- theta-aluminium oxide, Al vacancy (VAl), charge -1, spin 1, on the Al site with 4 O at a mean 1.77 Å, about C2h symmetry, nucleus: Al with 6 O at 1.89 to 1.96 Å, part of the defect, 3.61 Å from the atom with the most spin: r2SCAN on HSE06 geometries ²⁷Al quadrupolar coupling constant 6.26 MHz, spin-up minus spin-down electron count in the atom's Voronoi cell -0.001 electrons